First-principles data

NiBa2H4 in No. 139; HSE06; average volume per atom 17.0 A^3/atom